Relaxed structures from a DFT study of interstitial N near the interface of SiO2 on Si3N4

They can include metastable forms and reference structures, such as a clean host or a free molecule. Learned potentials proposed many of the starting structures, and made any amorphous part.

A periodic cell (H11N82O75Si97, charge +3), relaxed in r2SCAN:
265
Lattice="11.3 0 0 0 11.3 0 0.0291 0.0511 25.4063" pbc="T T T"
O 8.451 8.858 0
O 6.307 10.131 0.099
Si 6.904 8.623 0.212
N 1.829 6.468 0.306
Si 3.227 9.736 0.255
O 10.565 10.582 0.304
O 8.992 5.912 0.376
N 10.747 7.868 0.416
Si 9.671 2.249 0.636
O 5.009 5.946 0.802
N 4.2 8.367 0.777
O 11.108 2.954 0.938
N 1.709 9.255 0.864
Si 1.177 2.02 1.028
Si 6.131 4.805 1.056
N 3.795 11.145 1.067
N 8.33 3.08 1.239
Si 5.532 10.92 1.232
Si 3.502 3.826 1.288
Si 10.038 6.618 1.377
N 6.288 1.037 1.584
O 2.581 2.538 1.656
N 5.109 3.515 1.708
N 9.301 0.862 1.814
N 6.649 7.976 1.827
Si 1.565 6.133 1.921
Si 10.661 11.121 1.853
Si 7.806 1.582 2.025
N 11.237 5.521 1.975
N 0.706 0.887 2.205
N 2.75 4.966 2.311
Si 5.039 8.405 2.336
N 7.128 5.27 2.416
Si 1.337 9.184 2.556
Si 5.55 2.162 2.691
Si 8.063 3.876 2.735
N 5.208 10.054 2.751
Si 7.427 6.905 2.91
N 9.174 7.084 2.909
H 10.303 9.056 2.923
N 11.018 9.773 2.852
Si 3.77 11.037 2.858
N 1.517 7.539 3.053
N 7.115 2.535 3.375
Si 11.013 4.624 3.41
H 3.682 6.851 3.444
N 2.414 10.182 3.498
N 4.333 1.266 3.602
N 0.905 3.435 3.729
N 9.507 3.88 3.689
N 4.44 7.48 3.673
Si 0.734 1.706 3.799
Si 2.416 4.246 3.816
H 9.711 1.648 3.931
N 10.498 1.305 4.458
Si 9.711 6.731 4.537
N 11.201 5.99 4.631
N 6.878 7.259 4.588
N 2.451 5.666 4.715
Si 1.378 6.916 4.69
N 1.978 1.145 4.887
N 3.468 3.524 4.968
Si 3.546 1.863 5.057
H 7.48 2.394 5.132
Si 5.266 7.166 5.139
Si 1.919 10.72 5.073
N 8.56 5.526 5.26
Si 9.099 3.923 5.393
N 0.368 10.409 5.685
Si 10.32 0.303 5.768
N 9.296 7.793 5.845
N 8.12 2.64 5.905
Si 3.318 4.97 5.944
N 4.867 5.676 6.035
Si 7.84 6.841 5.968
N 1.87 7.69 6.191
N 3.079 10.145 6.246
H 10.989 4.858 6.289
H 5.589 10.651 6.298
N 8.965 10.679 6.278
N 5.092 8.26 6.53
N 4.211 1.522 6.631
N 10.286 4.184 6.59
Si 3.362 8.511 6.76
Si 9.336 9.087 6.905
Si 4.342 11.121 6.894
N 10.776 0.848 7.306
N 2.284 5.137 7.362
Si 5.815 5.279 7.431
N 7.025 6.562 7.422
Si 0.402 10.64 7.387
Si 7.485 2.477 7.478
N 6.094 3.556 7.536
Si 1.841 6.776 7.717
N 7.729 9.164 7.747
Si 8.018 10.897 7.74
N 6.824 0.849 7.826
Si 6.362 8.143 7.879
Si 4.724 2.554 7.979
N 10.791 9.299 7.962
Si 10.255 3.797 8.242
N 1.626 0.223 8.258
N 0.584 3.133 8.331
N 3.196 7.673 8.29
Si 0.472 1.464 8.494
N 8.905 2.745 8.486
Si 1.989 4.047 8.645
N 4.282 10.859 8.631
N 3.327 3.069 8.858
N 4.933 5.534 8.86
N 0.612 6.946 8.927
Si 5.728 0.386 9.176
N 8.837 11.216 9.22
Si 0.254 8.587 9.304
Si 4.314 7.016 9.443
Si 2.696 10.836 9.373
N 10.221 4.886 9.549
N 5.617 8.163 9.463
Si 9.286 1.537 9.644
N 5.297 1.938 9.592
H 5.36 5.029 9.632
N 1.746 9.507 9.902
N 10.972 1.272 10.031
H 9.334 4.978 10.025
N 1.72 4.821 10.157
Si 0.257 5.743 10.203
N 6.433 10.664 10.292
Si 3.907 2.488 10.383
N 2.777 1.047 10.643
Si 7.998 11.195 10.717
N 10.893 8.678 10.87
Si 5.828 9.159 10.86
N 8.307 1.62 11.017
N 3.842 6.529 11.023
H 8.772 7.06 11.037
N 1.847 1.493 11.348
Si 2.931 5.059 11.351
Si 1.148 9.193 11.495
Si 0.231 0.802 11.579
N 3.79 3.575 11.681
N 11.153 6.258 11.823
Si 9.945 7.549 11.776
O 6.993 8.769 11.944
N 4.409 9.204 11.895
Si 3.743 7.654 12.33
N 0.785 10.631 12.321
N 8.599 10.812 12.288
N 2.01 8.012 12.43
Si 8.862 1.237 12.583
N 10.536 1.623 12.72
O 2.213 5.412 12.768
O 5.642 4.746 12.981
Si 1.121 6.601 12.957
Si 7.342 9.956 13.05
N 5.988 11.083 13.057
Si 4.513 3.605 13.319
N 9.585 8.205 13.313
Si 4.519 10.249 13.341
H 10.185 8.996 13.529
O 3.13 11.089 13.492
O 5.251 2.225 13.634
N 4.644 7.069 13.744
O 7.861 1.706 13.761
Si 6.021 5.993 13.946
O 7.458 6.781 13.89
Si 1.575 10.736 13.856
Si 6.353 1.148 14.04
Si 11.303 1.942 14.213
O 1.135 3.081 14.169
O 0.763 6.856 14.519
Si 8.4 7.968 14.543
O 0.777 0.576 14.624
O 3.521 3.819 14.613
O 1.397 9.408 14.709
N 7.494 9.445 14.681
N 4.764 9.548 14.913
O 10.194 2.301 15.292
Si 4.45 7.909 15.256
Si 2.178 3.301 15.422
O 6.184 5.2 15.353
O 6.261 0.513 15.531
Si 1.446 7.992 15.487
Si 6.203 10.169 15.694
O 2.976 7.593 15.796
O 9.123 7.785 15.964
O 2.379 1.862 16.2
O 5.569 7.422 16.339
O 1.443 4.345 16.462
O 10.435 5.767 16.842
Si 6.289 6.004 16.754
Si 10.195 2.019 16.887
O 0.767 8.213 16.917
O 8.707 1.528 17.185
O 0.053 0.971 17.26
Si 9.275 6.81 17.256
O 6.092 9.928 17.29
Si 1.659 0.899 17.363
O 7.777 6.171 17.361
O 1.937 10.573 17.447
Si 0.155 4.668 17.451
O 10.543 3.361 17.683
O 5.423 5.152 17.769
Si 1.19 9.264 18.106
O 4.653 2.786 18.332
Si 7.92 1.785 18.565
O 7.238 3.255 18.572
O 6.784 0.694 18.728
O 2.233 1.59 18.71
Si 5.761 3.905 18.73
O 9.658 7.534 18.663
O 11.073 9.739 18.735
Si 5.783 10.761 18.663
O 4.326 0.15 18.775
O 0.587 5.167 18.91
Si 3.8 1.649 19.114
O 2.08 8.415 19.189
Si 9.96 8.875 19.541
O 9.005 1.51 19.722
O 8.54 9.605 19.774
O 6 9.837 19.98
O 5.7 4.59 20.186
O 3.837 6.574 20.201
Si 0.732 5.002 20.511
Si 2.506 7.482 20.467
O 3.919 2.135 20.648
O 1.82 3.821 20.723
Si 7.358 9.858 20.869
O 1.324 6.46 20.961
O 10.598 8.765 21.044
Si 4.822 5.609 21.077
Si 8.939 1.007 21.255
O 10.648 4.568 21.304
Si 3.125 3.255 21.492
O 7.646 11.333 21.525
O 10.222 0.09 21.616
O 2.9 8.484 21.697
O 8.935 2.426 22.048
O 3.959 4.564 21.982
O 5.801 6.518 21.975
O 7.29 8.712 22.021
Si 10.83 9.983 22.112
Si 10.039 3.552 22.449
O 1.109 10.292 22.358
O 2.666 2.445 22.794
Si 6.832 7.389 22.841
Si 2.191 9.235 22.918
O 11.272 2.658 22.98
O 8.115 6.483 23.273
O 10.127 9.463 23.48
Si 1.4 2.908 23.641
O 9.362 4.314 23.729
O 1.446 4.591 23.748
O 1.293 8.164 23.764
O 3.698 6.54 23.971
O 3.229 9.851 24.03
Si 8.348 5.357 24.423
N 6.146 7.764 24.389
Si 2.559 5.484 24.526
H 9.595 1.774 24.688
O 1.506 1.854 24.884
O 6.927 4.769 25.009
Si 4.721 7.15 25.095
Si 9.989 9.273 25.059
O 3.398 4.239 25.152
Si 1.097 7.978 25.341

A periodic cell (H11N82O75Si97, charge +1), relaxed in r2SCAN:
265
Lattice="11.3 0 0 0 11.3 0 0.0291 0.0511 25.4063" pbc="T T T"
O 6.306 10.144 0.115
Si 6.873 8.623 0.225
N 1.804 6.478 0.323
Si 3.216 9.739 0.286
O 10.505 10.588 0.313
O 8.996 5.905 0.368
N 10.725 7.868 0.415
Si 9.646 2.259 0.668
O 4.983 5.936 0.788
N 4.189 8.375 0.797
O 11.095 2.957 0.929
N 1.677 9.274 0.858
Si 1.162 2.02 1.045
Si 6.119 4.817 1.073
N 3.779 11.156 1.064
N 8.311 3.103 1.259
Si 3.482 3.838 1.306
Si 5.515 10.921 1.253
Si 10.017 6.622 1.395
N 6.271 1.05 1.585
O 2.563 2.547 1.662
N 5.09 3.525 1.711
N 9.274 0.878 1.821
N 6.633 7.972 1.818
Si 1.539 6.142 1.943
Si 10.627 11.128 1.87
Si 7.781 1.601 2.043
N 11.218 5.516 1.98
N 0.683 0.886 2.206
N 2.727 4.974 2.323
N 7.113 5.292 2.421
Si 5.036 8.428 2.354
Si 1.311 9.196 2.556
Si 5.526 2.167 2.696
Si 8.046 3.9 2.767
N 5.213 10.068 2.778
Si 7.405 6.934 2.938
N 9.161 7.111 2.894
H 10.28 9.055 2.932
N 10.991 9.777 2.853
Si 3.763 11.027 2.855
N 1.487 7.549 3.064
N 7.085 2.553 3.384
Si 10.995 4.616 3.422
H 3.64 6.897 3.468
N 2.394 10.187 3.494
N 4.311 1.274 3.604
N 0.892 3.429 3.729
N 9.505 3.851 3.698
N 4.414 7.508 3.684
Si 0.717 1.699 3.811
Si 2.394 4.251 3.832
H 9.715 1.793 4.049
N 10.482 1.278 4.449
Si 9.672 6.711 4.526
N 11.175 5.99 4.626
N 6.848 7.383 4.581
N 2.422 5.67 4.728
Si 1.35 6.921 4.708
N 1.965 1.143 4.893
N 3.453 3.533 4.974
Si 3.53 1.87 5.065
H 7.457 2.437 5.124
N 8.457 5.541 5.121
Si 5.26 7.232 5.146
Si 1.91 10.714 5.077
Si 9.057 4 5.412
N 0.359 10.403 5.69
Si 10.311 0.294 5.771
N 8.096 2.678 5.898
Si 3.32 4.989 5.946
Si 7.805 6.835 5.92
N 9.296 7.759 5.861
N 4.865 5.697 6.017
N 1.863 7.688 6.214
N 3.073 10.139 6.24
H 5.594 10.706 6.179
H 10.926 4.914 6.308
N 8.962 10.652 6.27
N 4.192 1.526 6.638
N 10.227 4.239 6.601
N 5.089 8.3 6.555
Si 3.369 8.513 6.79
Si 4.363 11.116 6.843
Si 9.33 9.061 6.903
N 10.751 0.845 7.313
N 2.301 5.139 7.381
Si 5.803 5.275 7.405
N 7.019 6.552 7.399
Si 0.391 10.65 7.391
Si 7.462 2.483 7.462
N 6.06 3.543 7.551
Si 1.847 6.773 7.735
Si 8.023 10.885 7.726
N 6.829 0.84 7.822
N 7.731 9.153 7.765
Si 6.35 8.136 7.855
Si 4.688 2.546 8.012
N 10.795 9.301 7.986
Si 10.258 3.798 8.21
N 1.619 0.227 8.255
N 0.591 3.15 8.295
N 3.197 7.656 8.313
Si 0.491 1.498 8.44
N 8.88 2.761 8.47
Si 1.983 4.028 8.64
N 4.318 10.815 8.569
N 4.932 5.513 8.848
N 3.287 3.025 8.902
N 0.615 6.967 8.963
Si 5.726 0.359 9.152
N 8.851 11.215 9.208
Si 0.303 8.623 9.315
Si 2.747 10.891 9.349
Si 4.322 6.988 9.437
N 5.631 8.132 9.474
Si 9.27 1.55 9.597
N 5.242 1.885 9.601
N 10.236 4.852 9.562
H 5.348 4.976 9.602
H 9.32 5.077 9.927
N 1.829 9.509 9.855
N 10.957 1.381 9.991
N 1.712 4.807 10.164
Si 0.26 5.734 10.188
N 6.443 10.649 10.293
Si 3.796 2.299 10.411
N 2.939 0.761 10.713
Si 8.01 11.189 10.688
Si 5.861 9.136 10.847
N 11.006 8.782 10.942
N 8.306 1.617 10.999
N 3.876 6.47 11.034
H 8.87 7.199 10.954
Si 2.935 5 11.341
Si 1.316 9.21 11.442
Si 0.208 0.979 11.488
N 1.896 0.889 11.647
N 3.703 3.457 11.706
N 11.177 6.29 11.808
Si 10.025 7.616 11.763
O 7.039 8.754 11.939
N 4.464 9.155 11.933
N 1.155 10.805 12.213
Si 3.799 7.598 12.333
N 8.639 10.808 12.268
N 2.076 8.011 12.434
Si 8.851 1.233 12.553
N 10.531 1.63 12.721
O 2.225 5.396 12.765
Si 1.153 6.604 12.925
O 5.615 4.677 12.977
Si 7.403 9.936 13.038
N 6.047 11.052 13.072
Si 4.481 3.528 13.3
N 9.612 8.185 13.323
Si 4.6 10.197 13.358
H 10.228 8.936 13.62
O 5.252 2.18 13.684
O 3.266 11.083 13.663
O 7.876 1.699 13.757
N 4.665 7.001 13.764
Si 6.031 5.923 13.93
O 7.464 6.735 13.866
Si 1.703 10.784 13.897
Si 6.378 1.118 14.049
Si 11.307 1.926 14.208
O 1.124 3.076 14.187
O 0.787 6.861 14.492
Si 8.409 7.921 14.522
O 0.78 0.557 14.612
O 3.522 3.779 14.627
O 1.353 9.418 14.643
N 7.557 9.421 14.677
N 4.848 9.486 14.924
O 10.2 2.257 15.298
O 6.238 5.145 15.344
Si 4.491 7.868 15.254
Si 2.181 3.281 15.427
Si 1.46 8.007 15.444
O 6.314 0.477 15.544
Si 6.265 10.131 15.691
O 2.99 7.635 15.774
O 9.111 7.719 15.956
O 2.367 1.838 16.209
O 5.575 7.355 16.362
O 1.46 4.325 16.48
Si 6.309 5.943 16.747
O 10.444 5.734 16.846
Si 10.203 1.987 16.891
O 0.775 8.214 16.878
O 8.713 1.508 17.192
O 0.055 0.935 17.275
Si 9.276 6.77 17.259
O 6.144 9.894 17.296
Si 1.663 0.871 17.374
O 7.786 6.114 17.388
O 1.945 10.546 17.44
Si 0.167 4.642 17.459
O 10.561 3.33 17.683
O 5.428 5.083 17.743
Si 1.194 9.233 18.093
O 4.666 2.742 18.356
Si 7.931 1.757 18.577
O 7.249 3.226 18.595
O 6.792 0.673 18.736
O 2.244 1.548 18.722
Si 5.768 3.871 18.742
O 9.666 7.508 18.658
O 11.078 9.706 18.723
Si 5.806 10.727 18.661
O 4.343 0.111 18.776
O 0.586 5.146 18.917
Si 3.81 1.606 19.135
O 2.077 8.379 19.177
Si 9.969 8.848 19.546
O 9.024 1.478 19.722
O 8.548 9.578 19.772
O 6.016 9.811 19.982
O 5.706 4.588 20.179
O 3.83 6.553 20.199
Si 0.733 4.98 20.521
Si 2.503 7.465 20.476
O 3.913 2.099 20.666
O 1.831 3.804 20.71
Si 7.371 9.829 20.879
O 1.319 6.442 20.961
O 10.61 8.745 21.043
Si 4.825 5.6 21.083
Si 8.957 0.983 21.262
O 10.646 4.548 21.299
Si 3.123 3.235 21.504
O 7.66 11.311 21.52
O 10.24 0.065 21.604
O 2.892 8.469 21.698
O 8.946 2.406 22.041
O 3.971 4.539 21.972
O 5.797 6.519 21.966
O 7.296 8.688 22.022
Si 10.844 9.961 22.127
O 1.123 10.271 22.349
Si 10.036 3.542 22.464
O 2.654 2.443 22.805
Si 6.816 7.38 22.871
Si 2.194 9.213 22.942
O 11.278 2.66 22.982
O 8.098 6.464 23.27
O 10.133 9.46 23.485
Si 1.398 2.921 23.668
O 9.339 4.31 23.715
O 1.44 4.606 23.733
O 1.278 8.15 23.767
O 3.675 6.545 23.981
O 3.226 9.832 24.042
Si 8.332 5.352 24.438
N 6.113 7.775 24.383
Si 2.536 5.501 24.552
H 9.562 1.802 24.711
O 1.498 1.861 24.894
O 6.91 4.772 25.012
Si 4.696 7.17 25.116
Si 9.962 9.268 25.073
O 3.354 4.238 25.164
O 8.446 8.879 25.342
Si 1.079 7.994 25.359

A periodic cell (H11N82O75Si97, net moment 1 μB), relaxed in r2SCAN:
265
Lattice="11.3 0 0 0 11.3 0 0.0291 0.0511 25.4063" pbc="T T T"
O 6.318 10.134 0.115
Si 6.888 8.615 0.228
N 1.815 6.471 0.315
Si 3.229 9.731 0.286
O 10.526 10.577 0.306
O 9.012 5.905 0.368
N 10.737 7.862 0.42
Si 9.661 2.253 0.658
O 5.005 5.929 0.781
N 4.205 8.367 0.795
O 11.113 2.948 0.909
N 1.691 9.268 0.859
Si 1.179 2.011 1.024
Si 6.141 4.81 1.073
N 3.793 11.147 1.063
N 8.332 3.101 1.257
Si 3.502 3.83 1.289
Si 5.528 10.913 1.254
Si 10.031 6.616 1.406
N 6.29 1.042 1.574
O 2.583 2.537 1.635
N 5.109 3.516 1.698
N 9.289 0.869 1.801
N 6.652 7.963 1.82
Si 1.553 6.133 1.937
Si 10.645 11.124 1.864
Si 7.799 1.596 2.036
N 11.232 5.508 1.978
N 0.706 0.876 2.183
N 2.743 4.964 2.302
N 7.13 5.282 2.424
Si 5.051 8.418 2.355
Si 1.329 9.191 2.56
Si 5.542 2.157 2.687
Si 8.064 3.891 2.772
N 5.227 10.059 2.776
Si 7.421 6.925 2.947
N 9.177 7.095 2.91
H 10.295 9.055 2.937
N 11.006 9.775 2.854
Si 3.775 11.02 2.858
N 1.5 7.541 3.053
N 7.1 2.544 3.374
Si 11.01 4.614 3.426
H 3.665 6.877 3.463
N 2.405 10.183 3.5
N 4.329 1.268 3.59
N 0.909 3.422 3.707
N 9.517 3.853 3.705
N 4.435 7.495 3.677
Si 0.744 1.693 3.792
Si 2.415 4.242 3.815
H 9.755 1.847 4.055
N 10.5 1.265 4.405
N 11.198 5.98 4.627
Si 9.697 6.706 4.554
N 6.865 7.351 4.587
N 2.446 5.665 4.701
Si 1.369 6.912 4.701
N 1.989 1.144 4.867
N 3.473 3.527 4.953
Si 3.55 1.865 5.059
H 7.473 2.444 5.12
Si 1.923 10.72 5.095
N 8.515 5.534 5.185
Si 5.269 7.217 5.152
Si 9.103 3.978 5.438
Si 10.331 0.307 5.746
N 0.383 10.464 5.737
N 8.12 2.663 5.89
Si 3.321 4.977 5.937
Si 7.827 6.837 5.94
N 9.31 7.785 5.86
N 4.863 5.691 6.015
H 5.587 10.696 6.103
N 1.865 7.681 6.194
N 3.077 10.134 6.24
H 11.032 4.783 6.342
N 8.995 10.686 6.309
N 5.085 8.294 6.543
N 4.207 1.514 6.618
N 10.319 4.108 6.594
Si 3.363 8.506 6.787
Si 4.384 11.102 6.823
Si 9.359 9.072 6.931
N 10.673 0.893 7.331
N 2.26 5.11 7.34
Si 5.807 5.267 7.402
N 7.016 6.553 7.401
Si 7.464 2.469 7.45
N 6.074 3.544 7.505
Si 0.361 10.747 7.465
Si 1.829 6.753 7.716
N 7.717 9.151 7.719
Si 7.984 10.882 7.726
N 6.796 0.829 7.768
Si 6.337 8.134 7.852
Si 4.713 2.543 7.992
N 10.798 9.336 7.991
Si 10.311 3.657 8.218
N 1.606 0.232 8.315
N 3.186 7.629 8.294
N 0.624 3.03 8.398
N 8.852 2.73 8.48
N 4.343 10.769 8.531
Si 1.988 4.007 8.627
N 4.93 5.505 8.838
N 3.323 3.043 8.864
N 0.582 6.946 8.909
Si 5.714 0.36 9.135
Si 0.813 1.529 9.147
N 8.76 11.196 9.212
Si 0.305 8.6 9.302
Si 4.311 6.974 9.434
Si 2.783 10.832 9.37
N 10.259 4.79 9.518
N 5.615 8.124 9.462
Si 9.188 1.525 9.632
N 5.288 1.906 9.565
H 5.317 4.947 9.593
H 9.331 5.062 9.817
N 1.798 9.482 9.886
N 10.765 1.248 10.131
N 1.738 4.835 10.126
Si 0.254 5.708 10.157
N 6.39 10.642 10.296
Si 3.807 2.287 10.376
N 3.012 0.77 10.623
N 1.708 1.47 10.705
Si 7.953 11.174 10.714
Si 5.816 9.129 10.844
N 10.939 8.705 10.878
N 8.218 1.594 11.034
N 3.866 6.475 11.027
H 8.815 7.097 10.965
Si 2.937 4.992 11.328
Si 1.197 9.236 11.478
Si 0.303 0.872 11.564
N 3.746 3.472 11.673
Si 9.985 7.559 11.729
N 11.158 6.247 11.787
O 6.991 8.739 11.933
N 4.421 9.159 11.917
Si 3.746 7.611 12.317
N 0.855 10.682 12.315
N 8.602 10.776 12.273
N 2.025 8.006 12.43
Si 8.869 1.204 12.559
O 2.215 5.387 12.747
N 10.538 1.602 12.757
Si 1.129 6.587 12.909
O 5.63 4.693 12.963
Si 7.349 9.927 13.029
N 5.996 11.048 13.073
Si 4.498 3.536 13.268
N 9.595 8.17 13.288
Si 4.517 10.223 13.334
H 10.155 8.995 13.488
O 3.16 11.082 13.589
O 5.276 2.2 13.676
N 4.646 7.014 13.746
O 7.893 1.648 13.784
Si 6.013 5.941 13.917
O 7.459 6.729 13.871
Si 1.588 10.738 13.852
Si 6.375 1.11 14.04
Si 11.302 1.908 14.224
O 1.153 3.034 14.161
O 0.772 6.829 14.49
Si 8.405 7.926 14.5
O 3.534 3.781 14.604
O 0.774 0.547 14.673
O 1.383 9.399 14.707
N 7.513 9.404 14.665
N 4.779 9.505 14.912
Si 4.459 7.873 15.235
O 10.241 2.329 15.338
O 6.202 5.161 15.338
Si 2.194 3.271 15.399
Si 1.452 7.972 15.444
O 6.284 0.472 15.54
Si 6.217 10.125 15.664
O 2.978 7.574 15.785
O 9.12 7.729 15.936
O 2.394 1.845 16.216
O 5.56 7.379 16.346
O 1.448 4.309 16.455
Si 6.293 5.969 16.729
O 10.43 5.722 16.844
Si 10.226 2.009 16.913
O 0.78 8.175 16.895
O 8.732 1.52 17.194
Si 9.271 6.777 17.234
O 0.066 0.945 17.299
O 6.121 9.889 17.278
Si 1.675 0.868 17.355
Si 0.173 4.643 17.447
O 7.775 6.135 17.364
O 1.949 10.541 17.444
O 10.576 3.335 17.742
O 5.434 5.108 17.75
Si 1.2 9.223 18.079
O 4.672 2.754 18.343
Si 7.937 1.758 18.567
O 7.252 3.226 18.592
O 9.655 7.509 18.645
Si 5.809 10.725 18.638
O 6.805 0.664 18.719
O 2.253 1.543 18.715
Si 5.775 3.882 18.728
O 11.084 9.699 18.718
O 4.353 0.119 18.772
O 0.615 5.174 18.897
Si 3.817 1.614 19.116
O 2.084 8.388 19.183
Si 9.97 8.845 19.53
O 9.021 1.479 19.723
O 8.555 9.583 19.768
O 6.021 9.813 19.968
O 5.714 4.587 20.176
O 3.843 6.561 20.198
Si 0.744 4.987 20.498
Si 2.512 7.469 20.471
O 3.925 2.108 20.65
O 1.838 3.808 20.695
Si 7.373 9.831 20.866
O 1.332 6.442 20.962
O 10.606 8.74 21.035
Si 4.835 5.602 21.076
Si 8.959 0.982 21.258
O 10.656 4.549 21.279
Si 3.131 3.24 21.485
O 7.66 11.311 21.518
O 10.238 0.06 21.609
O 2.901 8.466 21.701
O 8.954 2.407 22.039
O 3.975 4.544 21.964
O 5.81 6.513 21.966
O 7.298 8.69 22.012
Si 10.844 9.951 22.119
O 1.123 10.263 22.346
Si 10.047 3.546 22.447
O 2.663 2.444 22.786
Si 6.828 7.381 22.866
Si 2.198 9.21 22.942
O 11.29 2.664 22.965
O 8.114 6.47 23.268
O 10.139 9.447 23.48
Si 1.41 2.921 23.652
O 9.358 4.319 23.702
O 1.452 4.604 23.727
O 1.284 8.148 23.77
O 3.689 6.545 23.977
O 3.232 9.829 24.041
Si 8.351 5.356 24.435
N 6.128 7.771 24.381
Si 2.55 5.498 24.545
H 9.568 1.806 24.699
O 1.512 1.854 24.872
O 6.932 4.769 25.009
O 3.377 4.235 25.146
Si 4.712 7.164 25.114
Si 9.976 9.259 25.071
O 8.46 8.876 25.344
Si 1.09 7.989 25.362
